First-principles data

Q: What does LDA+U give for CuAlCl4 in I-4?
A: The softest optical mode frequency at q = 0 (negative if unstable) is 70.27 cm-1.